Within HSE06+SOC, holes in LiBO2 (I-42d) is found to have a thermopower at 600 K for a doping level of 1e+18 cm⁻³ of 803 uV/K, a thermopower at 600 K for a doping level of 1e+19 cm⁻³ of 604 uV/K, a thermopower at 600 K for a doping level of 1e+20 cm⁻³ of 408 uV/K and a thermopower at 600 K for a doping level of 1e+21 cm⁻³ of 223 uV/K. Holes in KPO3NH3 (P21/c) was studied in HSE06+SOC (remark: The holes are so heavy that they may hop rather than move in bands, which the calculation assumes), where its thermopower at 600 K for a doping level of 1e+18 cm⁻³ equals 836 uV/K, its thermopower at 600 K for a doping level of 1e+19 cm⁻³ equals 638 uV/K, its thermopower at 600 K for a doping level of 1e+20 cm⁻³ equals 439 uV/K and its thermopower at 600 K for a doping level of 1e+21 cm⁻³ equals 238 uV/K. Within HSE06+SOC, electrons in the conduction band of FeB-type TiSi (#62) is found to have a thermopower at 600 K for a doping level of 1e+18 cm⁻³ of -18 uV/K, a thermopower at 600 K for a doping level of 1e+19 cm⁻³ of -18 uV/K, a thermopower at 600 K for a doping level of 1e+20 cm⁻³ of -20 uV/K and a thermopower at 600 K for a doping level of 1e+21 cm⁻³ of -34 uV/K. Within r2SCAN+SOC, electrons in BaP3 (P21/c) is found to have a thermopower at 600 K for a doping level of 1e+18 cm⁻³ of -730 uV/K, a thermopower at 600 K for a doping level of 1e+19 cm⁻³ of -532 uV/K, a thermopower at 600 K for a doping level of 1e+20 cm⁻³ of -334 uV/K and a thermopower at 600 K for a doping level of 1e+21 cm⁻³ of -145 uV/K. Within HSE06+SOC, electrons in Sr2Bi2O5 (Pnma) is found to have a thermopower at 600 K for a doping level of 1e+18 cm⁻³ of -674 uV/K, a thermopower at 600 K for a doping level of 1e+19 cm⁻³ of -476 uV/K, a thermopower at 600 K for a doping level of 1e+20 cm⁻³ of -280 uV/K and a thermopower at 600 K for a doping level of 1e+21 cm⁻³ of -99 uV/K. Holes in CdSeO4 (Pmn21) was studied in HSE06+SOC, where its thermopower at 600 K for a doping level of 1e+18 cm⁻³ equals 868 uV/K, its thermopower at 600 K for a doping level of 1e+19 cm⁻³ equals 669 uV/K, its thermopower at 600 K for a doping level of 1e+20 cm⁻³ equals 471 uV/K and its thermopower at 600 K for a doping level of 1e+21 cm⁻³ equals 274 uV/K. Electrons in the conduction band of LaInOSe$_2$ (#129) was studied in HSE06+SOC, where its thermopower at 600 K for a doping level of 1e+18 cm⁻³ equals -600 uV/K, its thermopower at 600 K for a doping level of 1e+19 cm⁻³ equals -402 uV/K, its thermopower at 600 K for a doping level of 1e+20 cm⁻³ equals -214 uV/K and its thermopower at 600 K for a doping level of 1e+21 cm⁻³ equals -105 uV/K. Electrons in the conduction band of Na$_2$TiO$_3$ (#15) was studied in r2SCAN+SOC, where its thermopower at 600 K for a doping level of 1e+18 cm⁻³ equals -764 uV/K, its thermopower at 600 K for a doping level of 1e+19 cm⁻³ equals -566 uV/K, its thermopower at 600 K for a doping level of 1e+20 cm⁻³ equals -368 uV/K and its thermopower at 600 K for a doping level of 1e+21 cm⁻³ equals -178 uV/K. Within r2SCAN+SOC, free holes in CuCdGaS$_3$ (#8) (remark: The undoped crystal's own electrons and holes change the coefficient by 10 μV/K or more up to 10¹⁸ per cm³ at 600 K and up to 10¹⁹ at 900 K, and the second set's often at heavier doping and lower temperature too. Those values, of which some even have their sign reversed, hang on the gap, and on giving electrons and holes the same relaxation time. r2SCAN usually makes a gap too narrow. HSE06 gives these bands a gap of 1.42 eV) is found to have a thermopower at 600 K for a doping level of 1e+18 cm⁻³ of 512 uV/K, a thermopower at 600 K for a doping level of 1e+19 cm⁻³ of 454 uV/K, a thermopower at 600 K for a doping level of 1e+20 cm⁻³ of 259 uV/K and a thermopower at 600 K for a doping level of 1e+21 cm⁻³ of 81 uV/K. Within r2SCAN+SOC, electrons in SrCd2P2 (P-3m1) is found to have a thermopower at 600 K for a doping level of 1e+18 cm⁻³ of -488 uV/K, a thermopower at 600 K for a doping level of 1e+19 cm⁻³ of -299 uV/K, a thermopower at 600 K for a doping level of 1e+20 cm⁻³ of -135 uV/K and a thermopower at 600 K for a doping level of 1e+21 cm⁻³ of -74 uV/K. Within HSE06+SOC, holes in KScS2 (R-3m) is found to have a thermopower at 600 K for a doping level of 1e+18 cm⁻³ of 632 uV/K, a thermopower at 600 K for a doping level of 1e+19 cm⁻³ of 435 uV/K, a thermopower at 600 K for a doping level of 1e+20 cm⁻³ of 246 uV/K and a thermopower at 600 K for a doping level of 1e+21 cm⁻³ of 79 uV/K. Within HSE06+SOC, electrons in the conduction band of ordered W$_{0.75}$Mo$_{0.25}$S$_2$ (#187) is found to have a thermopower at 600 K for a doping level of 1e+18 cm⁻³ of -579 uV/K, a thermopower at 600 K for a doping level of 1e+19 cm⁻³ of -383 uV/K, a thermopower at 600 K for a doping level of 1e+20 cm⁻³ of -206 uV/K and a thermopower at 600 K for a doping level of 1e+21 cm⁻³ of -99 uV/K. Within HSE06+SOC, electrons in the conduction band of Ag$_2$CuAsO$_4$ (#1) is found to have a thermopower at 600 K for a doping level of 1e+18 cm⁻³ of -528 uV/K, a thermopower at 600 K for a doping level of 1e+19 cm⁻³ of -331 uV/K and a thermopower at 600 K for a doping level of 1e+20 cm⁻³ of -147 uV/K. Within HSE06+SOC, free holes in Ba$_6$ZrS$_8$ (#225) is found to have a thermopower at 600 K for a doping level of 1e+18 cm⁻³ of 753 uV/K, a thermopower at 600 K for a doping level of 1e+19 cm⁻³ of 555 uV/K, a thermopower at 600 K for a doping level of 1e+20 cm⁻³ of 358 uV/K and a thermopower at 600 K for a doping level of 1e+21 cm⁻³ of 168 uV/K. Electrons in the conduction band of SrCuScTe$_2$S (#63) was studied in r2SCAN+SOC (remark: The undoped crystal's own electrons and holes change the coefficient by 10 μV/K or more up to 10¹⁸ per cm³ at 600 K and up to 10¹⁹ at 900 K, and the second set's often at heavier doping and lower temperature too. Those values hang on the gap, and on giving electrons and holes the same relaxation time. r2SCAN usually makes a gap too narrow. HSE06 gives these bands a gap of 0.90 eV), where its thermopower at 600 K for a doping level of 1e+18 cm⁻³ equals -385 uV/K, its thermopower at 600 K for a doping level of 1e+19 cm⁻³ equals -317 uV/K, its thermopower at 600 K for a doping level of 1e+20 cm⁻³ equals -146 uV/K and its thermopower at 600 K for a doping level of 1e+21 cm⁻³ equals -57 uV/K. Within HSE06+SOC, electrons in the conduction band of RbLiS (#129) is found to have a thermopower at 600 K for a doping level of 1e+18 cm⁻³ of -445 uV/K, a thermopower at 600 K for a doping level of 1e+19 cm⁻³ of -251 uV/K and a thermopower at 600 K for a doping level of 1e+20 cm⁻³ of -93 uV/K. Free holes in KHoS$_2$ (#166) was studied in r2SCAN+SOC, where its thermopower at 600 K for a doping level of 1e+18 cm⁻³ equals 630 uV/K, its thermopower at 600 K for a doping level of 1e+19 cm⁻³ equals 433 uV/K, its thermopower at 600 K for a doping level of 1e+20 cm⁻³ equals 248 uV/K and its thermopower at 600 K for a doping level of 1e+21 cm⁻³ equals 101 uV/K. Free holes in CaNbO$_4$ (#2) was studied in r2SCAN+SOC (remark: The holes are so heavy that they may hop rather than move in bands, which the calculation assumes), where its thermopower at 600 K for a doping level of 1e+18 cm⁻³ equals 793 uV/K, its thermopower at 600 K for a doping level of 1e+19 cm⁻³ equals 595 uV/K, its thermopower at 600 K for a doping level of 1e+20 cm⁻³ equals 396 uV/K and its thermopower at 600 K for a doping level of 1e+21 cm⁻³ equals 192 uV/K. Within r2SCAN+SOC, electrons in the conduction band of KCuZrS$_3$ (#63) (remark: The undoped crystal's own electrons and holes change the coefficient by 10 μV/K or more up to 10¹⁹ per cm³ at 900 K, and the second set's often at heavier doping and lower temperature too. Those values hang on the gap, and on giving electrons and holes the same relaxation time. r2SCAN usually makes a gap too narrow. HSE06 gives these bands a gap of 1.49 eV) is found to have a thermopower at 600 K for a doping level of 1e+18 cm⁻³ of -696 uV/K, a thermopower at 600 K for a doping level of 1e+19 cm⁻³ of -504 uV/K, a thermopower at 600 K for a doping level of 1e+20 cm⁻³ of -306 uV/K and a thermopower at 600 K for a doping level of 1e+21 cm⁻³ of -109 uV/K. Free holes in Na$_3$P$_3$O$_6$N$_3$H$_3$·H$_2$O (#5) was studied in r2SCAN+SOC (remark: The holes are so heavy that they may hop rather than move in bands, which the calculation assumes), where its thermopower at 600 K for a doping level of 1e+18 cm⁻³ equals 773 uV/K, its thermopower at 600 K for a doping level of 1e+19 cm⁻³ equals 574 uV/K, its thermopower at 600 K for a doping level of 1e+20 cm⁻³ equals 376 uV/K and its thermopower at 600 K for a doping level of 1e+21 cm⁻³ equals 174 uV/K. Within r2SCAN+SOC, free holes in chalcopyrite CuGaTe$_2$ (remark: The undoped crystal's own electrons and holes change the coefficient by 10 μV/K or more up to 10¹⁹ per cm³ at 900 K, and the second set's often at heavier doping and lower temperature too. Those values hang on the gap, and on giving electrons and holes the same relaxation time. r2SCAN usually makes a gap too narrow. HSE06 gives these bands a gap of 1.18 eV) is found to have a thermopower at 600 K for a doping level of 1e+18 cm⁻³ of 526 uV/K, a thermopower at 600 K for a doping level of 1e+19 cm⁻³ of 336 uV/K, a thermopower at 600 K for a doping level of 1e+20 cm⁻³ of 161 uV/K and a thermopower at 600 K for a doping level of 1e+21 cm⁻³ of 65 uV/K. Free holes in MoP$_2$O$_8$ (#18) was studied in HSE06+SOC (remark: The holes are so heavy that they may hop rather than move in bands, which the calculation assumes), where its thermopower at 600 K for a doping level of 1e+18 cm⁻³ equals 806 uV/K, its thermopower at 600 K for a doping level of 1e+19 cm⁻³ equals 608 uV/K, its thermopower at 600 K for a doping level of 1e+20 cm⁻³ equals 409 uV/K and its thermopower at 600 K for a doping level of 1e+21 cm⁻³ equals 207 uV/K. Electrons in Sr3GeS4 (Pmn21) was studied in HSE06+SOC, where its thermopower at 600 K for a doping level of 1e+18 cm⁻³ equals -569 uV/K, its thermopower at 600 K for a doping level of 1e+19 cm⁻³ equals -371 uV/K, its thermopower at 600 K for a doping level of 1e+20 cm⁻³ equals -180 uV/K and its thermopower at 600 K for a doping level of 1e+21 cm⁻³ equals -75 uV/K. Within HSE06+SOC, electrons in the conduction band of Na$_3$AgO$_2$ (#72) is found to have a thermopower at 600 K for a doping level of 1e+18 cm⁻³ of -530 uV/K, a thermopower at 600 K for a doping level of 1e+19 cm⁻³ of -334 uV/K and a thermopower at 600 K for a doping level of 1e+20 cm⁻³ of -152 uV/K. Within HSE06+SOC, n-type carriers in elpasolite BiNaCs2F6 is found to have a thermopower at 600 K for a doping level of 1e+18 cm⁻³ of -674 uV/K, a thermopower at 600 K for a doping level of 1e+19 cm⁻³ of -476 uV/K, a thermopower at 600 K for a doping level of 1e+20 cm⁻³ of -281 uV/K and a thermopower at 600 K for a doping level of 1e+21 cm⁻³ of -108 uV/K. Within r2SCAN+SOC, electrons in MgTiIrGa (F-43m) (remark: The undoped crystal's own electrons and holes change the coefficient by 10 μV/K or more up to 10¹⁹ per cm³ at 900 K, and the second set's often at heavier doping and lower temperature too. Those values hang on the gap, and on giving electrons and holes the same relaxation time. HSE06 gives these bands a gap of 1.49 eV) is found to have a thermopower at 600 K for a doping level of 1e+18 cm⁻³ of -857 uV/K, a thermopower at 600 K for a doping level of 1e+19 cm⁻³ of -659 uV/K, a thermopower at 600 K for a doping level of 1e+20 cm⁻³ of -462 uV/K and a thermopower at 600 K for a doping level of 1e+21 cm⁻³ of -269 uV/K. Within HSE06+SOC, electrons in the conduction band of AsSeI (#14) is found to have a thermopower at 600 K for a doping level of 1e+18 cm⁻³ of -608 uV/K, a thermopower at 600 K for a doping level of 1e+19 cm⁻³ of -411 uV/K, a thermopower at 600 K for a doping level of 1e+20 cm⁻³ of -224 uV/K and a thermopower at 600 K for a doping level of 1e+21 cm⁻³ of -80 uV/K. Within HSE06+SOC, free holes in CuSiAsS (#160) is found to have a thermopower at 600 K for a doping level of 1e+18 cm⁻³ of 604 uV/K, a thermopower at 600 K for a doping level of 1e+19 cm⁻³ of 407 uV/K, a thermopower at 600 K for a doping level of 1e+20 cm⁻³ of 216 uV/K and a thermopower at 600 K for a doping level of 1e+21 cm⁻³ of 70 uV/K. Free holes in olivine-type LiMgPO$_4$ was studied in HSE06+SOC, where its thermopower at 600 K for a doping level of 1e+18 cm⁻³ equals 750 uV/K, its thermopower at 600 K for a doping level of 1e+19 cm⁻³ equals 552 uV/K, its thermopower at 600 K for a doping level of 1e+20 cm⁻³ equals 356 uV/K and its thermopower at 600 K for a doping level of 1e+21 cm⁻³ equals 177 uV/K. Within r2SCAN+SOC, free holes in C$_7$H$_7$LaN$_2$O$_8$ (#2) (remark: The holes are so heavy that they may hop rather than move in bands, which the calculation assumes) is found to have a thermopower at 600 K for a doping level of 1e+18 cm⁻³ of 782 uV/K, a thermopower at 600 K for a doping level of 1e+19 cm⁻³ of 584 uV/K, a thermopower at 600 K for a doping level of 1e+20 cm⁻³ of 386 uV/K and a thermopower at 600 K for a doping level of 1e+21 cm⁻³ of 193 uV/K. Within r2SCAN+SOC, free holes in Ag$_2$ZnSnTe$_3$S (#8) (remark: The undoped crystal's own electrons and holes change the coefficient by 10 μV/K or more up to 10¹⁹ per cm³ at 300 K, up to 10²⁰ at 600 K and up to 10²⁰ at 900 K, and the second set's often at heavier doping and lower temperature too. Those values, of which some even have their sign reversed, hang on the gap, and on giving electrons and holes the same relaxation time. r2SCAN usually makes a gap too narrow. HSE06 gives these bands a gap of 0.39 eV) is found to have a thermopower at 600 K for a doping level of 1e+18 cm⁻³ of -28 uV/K, a thermopower at 600 K for a doping level of 1e+19 cm⁻³ of 55 uV/K, a thermopower at 600 K for a doping level of 1e+20 cm⁻³ of 204 uV/K and a thermopower at 600 K for a doping level of 1e+21 cm⁻³ of 88 uV/K. Electrons in the conduction band of AgHfF$_5$ (#71) was studied in r2SCAN+SOC, where its thermopower at 600 K for a doping level of 1e+18 cm⁻³ equals -527 uV/K, its thermopower at 600 K for a doping level of 1e+19 cm⁻³ equals -331 uV/K and its thermopower at 600 K for a doping level of 1e+20 cm⁻³ equals -150 uV/K.